{"formula": "gaseous GaCl3(py)", "case": "name: trichloro(pyridine)gallium", "xc": "G0W0@ωB97X-D3(BJ)//ωB97X-D3(BJ)", "remark": "not checked against measurements", "binding energy of occupied level 2 (counted from the highest, with levels of like energy grouped) [eV]": 11.1, "binding energy of occupied level 3 (counted from the highest, with levels of like energy grouped) [eV]": 11.3, "binding energy of occupied level 4 (counted from the highest, with levels of like energy grouped) [eV]": 11.4, "binding energy of occupied level 5 (counted from the highest, with levels of like energy grouped) [eV]": 12.0, "binding energy of occupied level 6 (counted from the highest, with levels of like energy grouped) [eV]": 12.6, "binding energy of occupied level 7 (counted from the highest, with levels of like energy grouped) [eV]": 12.8}
{"formula": "NbSi2 (niobium silicide)", "sg": "P6222, no. 180", "case": "freestanding 0.79 nm (10-10) film, 11 atomic layers, both faces Si-terminated and cut 0.66 Å above the next Si layer", "xc": "PBEsol on rescaled r2SCAN geometries", "remark": "this method missed its lab check on elements' work functions", "work function [eV]": 4.42}
{"formula": "outward diffusion of N at the Sc-terminated ScSi(010) surface", "case": "axes c < a < b, 1.7 N atoms/nm², from its most stable site up to 2.15 Å deep to that on the surface", "xc": "r2SCAN+rVV10 + harmonic transition-state theory on rescaled rev-vdW-DF2 geometries and vibrations", "remark": "not checked against measurements", "log10 of the rate constant in s⁻¹ (200 °C)": -1.0, "log10 of the rate constant in s⁻¹ (300 °C)": 1.5, "log10 of the rate constant in s⁻¹ (400 °C)": 3.2}
{"formula": "amorphous SiO2 with 2.1 OSiMe3 and 2.1 OH per nm²", "case": "O atom (in C5H10O2; bonded to H and C; donating an H bond to O) of reacted tBuCOOH (turned into C6H13O2 (with CH3 from the slab, on Si)), coverage 0.69 per nm²", "xc": "PBEsol ΔSCF on r2SCAN+rVV10 geometries", "remark": "its lab check passed, but had no case like this; one small patch, and a learned potential made the glass; the surface is metastable, as it has a lower form; other products may be lower", "core-level O 1s binding energy (from the vacuum level of the adsorbate-free surface, calibrated to one measured line) [eV]": 537.09, "core-level O 1s binding-energy shift (relative to the substrate's own line) [eV]": -0.46}
{"formula": "wurtzite AlN", "case": "complex of C substituting for N and Si substituting for Al (CN–SiAl), charge +1, spin 1/2, about Cs symmetry, nucleus: Al with 3 N at 1.87 to 1.91 Å and 1 C at 1.99 Å, 1.99 Å from the atom with the most spin, mean of 2 alike", "xc": "DD-PBE0 on HSE06 geometries", "quadrupole coupling eQVzz/h of ²⁷Al [MHz]": 3.81, "net spin on the atom (in its Voronoi cell) [electrons]": 0.012}
{"formula": "initially clean GaN(10-10) with 4.1 adsorbed HBr molecules per nm²", "case": "removal of one surface atom as NH3(g), 0.99 nm² cell", "xc": "rev-vdW-DF2//r2SCAN+rVV10", "remark": "not checked against measurements; an upper bound", "removal energy (at the easiest site found, with any ligands taken from the surface) [eV]": 5.58}
{"formula": "hydroxyl-covered monoclinic ZrO2(001) with 7.5 bridged OH groups per nm²", "case": "band of the skeletal bend at Zr bonded to six O (mixed with the skeletal bend at Zr bonded to seven O; symmetric Hf-O stretch of O bonded to Hf and two Zr; one mode per cell) at the reacting site after the step O-H* + HfCl4 → O-HfCl3* + HCl, 1.1 nm² cell", "xc": "r2SCAN+rVV10", "remark": "such values missed their lab check in r2SCAN+rVV10; the product may have lower forms", "harmonic wavenumber [cm-1]": 619, "harmonic wavenumber with D in place of H [cm-1]": 632}
{"formula": "Si–N bond scission by aqueous HF/H3PO4 in the SiN_x model cluster Si(NH2)3-N(SiH3)2", "case": "3 further explicit waters, etchant at 1 mol/L, its parts already together, associative path", "xc": "LC-ωPBE-D3(BJ)/SMD//B3LYP-D4", "remark": "this method missed its lab check", "Gibbs energy of the fourth transition state relative to the separated reactants (Si-F breaks, 25 °C) [kJ/mol]": -53.8, "Gibbs energy of the fourth intermediate relative to the separated reactants (adduct, 25 °C) [kJ/mol]": -59.6, "Gibbs energy of the fifth intermediate relative to the separated reactants (adduct, 25 °C) [kJ/mol]": -82.1, "Gibbs energy of the sixth intermediate relative to the separated reactants (adduct, 25 °C) [kJ/mol]": -123.8, "Gibbs energy of the seventh transition state relative to the separated reactants (Si-O breaks, 25 °C) [kJ/mol]": -53.2, "Gibbs energy of the seventh intermediate relative to the separated reactants (adduct, 25 °C) [kJ/mol]": -72.3}
{"formula": "Pd2Si (palladium silicide)", "sg": "P-62m, no. 189", "case": "W impurity, rich limits set by the pure elements or spontaneous vacancies, ignoring other compounds", "xc": "PBEsol on r2SCAN geometries", "remark": "the same calculation in r2SCAN missed its lab check", "equilibrium activation energy of diffusion by Pd vacancies, from its most stable site (Pd-rich) [eV]": 4.15, "equilibrium activation energy of diffusion by Pd vacancies, from its most stable site (Si-rich) [eV]": 2.06}
{"formula": "bare TiN (100) substrate", "case": "C atom (bonded to 3 H and F) of intact adsorbed CH3F, coverage 0.86 per nm²", "xc": "r2SCAN ΔSCF on r2SCAN+rVV10 geometries", "remark": "not checked against measurements", "initial-state part of the C 1s shift (relative to C bonded to 3 H and F in gaseous CH3F, after adding the adsorbate-free surface's work function) [eV]": 0.65}
{"formula": "amorphous SiOCN with 11 at.% H (Si40O40N18C10H14 model)", "case": "reaction Si-O + CH3OH → Si-OCH3 + H-O of one molecule with one Si-O bond, at one 1.6 Å bond picked as typical, with the attacked Si bonded to 3 O and 1 C, and the leaving O to 2 Si at an angle of 120° to the bond", "xc": "r2SCAN on r2SCAN+rVV10 geometries", "remark": "barely checked against measurements; the glass is a bond-switching model; probably about 0.2 eV too low, to judge by coupled cluster on molecules; the attacked bond doesn't fully break; a higher saddle may lie on the way", "transition-state energy (relative to the free gas and the empty glass) [eV]": 2.59, "activation barrier (from the molecule's lowest state beside the bond) [eV]": 3.04}
{"formula": "bare Pd(111)", "case": "ordered monolayer of the carboxylic acid C7H6O2 (R-COOH → RCOO* + ½ H2, R = phenyl), 3.81 molecules per nm², 2 per cell", "xc": "optB88-vdW on rev-vdW-DF2 geometries", "remark": "not checked against measurements; r2SCAN+rVV10's magnetism here may be an artefact", "reaction energy per molecule (from the uncoated surface and the gas, negative if favourable) [eV]": -0.80}
{"formula": "gas-phase protolysis MoO2(acac)2 + HI → MoO2(acac)I + Hacac", "case": "Hacac: acetylacetone (enol), acac: acetylacetonate", "xc": "ωB97M-V//ωB97X-D3(BJ)", "remark": "this method missed its lab check on transition metals' reaction enthalpies", "reaction enthalpy at 298 K [kJ/mol]": 21.2, "Gibbs energy of reaction at 100 °C and 1 bar [kJ/mol]": 1.6, "Gibbs energy of reaction at 200 °C and 1 bar [kJ/mol]": -3.7, "Gibbs energy of reaction at 300 °C and 1 bar [kJ/mol]": -8.8, "Gibbs energy of reaction at 400 °C and 1 bar [kJ/mol]": -13.7}
{"formula": "h-BN", "sg": "P63/mmc", "case": "C on B's site next to Mg on B's site, at the measured lattice, charge -1, spin 1/2, about C1 symmetry, nucleus: N with 1 C at 1.41 Å and 2 B at 1.43 to 1.46 Å, 1.41 Å from the atom with the most spin", "xc": "r2SCAN on HSE06 geometries", "remark": "this charge is never the stable one; in a test radical the isotropic part was over 25% off the all-electron value", "isotropic ¹⁴N hyperfine coupling a [MHz]": -2.36, "axial ¹⁴N hyperfine coupling b (A∥ = a + 2b) [MHz]": 0.62}
{"formula": "rhombohedral LaAlO3", "sg": "R-3c", "case": "Zr on La's site", "xc": "r2SCAN with HSE06 band edges", "remark": "such peaks were too low in GaN; this method missed its lab check on levels", "emission peak if radiative (hole capture at charge 0) [eV]": 3.32}
{"formula": "bixbyite In2O3", "sg": "Ia-3", "case": "vacancy of In next to a vacancy of O, on the In site with 6 O neighbours at a mean 2.19 Å, net spin 1 μB at charge 0 and 0 μB at charge -1", "xc": "HISS", "remark": "one charge is never the lowest (negative U); the host also self-traps holes; from an extrapolated curve; such barriers missed their lab check, and real ones can be far lower", "classical capture barrier from the configuration-coordinate curves (hole capture at charge -1) [eV]": 0.10}